cubic In2O3, Cr(In) defect, charge +2, spin 1/2, on the In site with 6 O at a mean 2.19 Å, about C2 symmetry, nucleus: In with 5 O at 2.14 to 2.17 Å, 3.47 Å from the atom with the most spin, mean of 2 alike by r²SCAN on HSE06 geometries → ¹¹⁵In nuclear quadrupole coupling constant 238 MHz, net spin within the atom's Voronoi cell 0.002 electrons